Calculated properties

formula, symmetry, theory, Debye velocity vD [km s⁻¹], max. P-wave velocity VP over all directions [km s⁻¹], minimum acoustic velocity v_min over all propagation directions [km s⁻¹], polycrystalline acoustic impedance [MRayl], minimum lattice thermal conductivity at room temperature (Cahill model) [W m-1 K-1]
BaZrTe3, #62, r²SCAN+rVV10, 2.07, 3.60, 1.39, 20.1, 0.37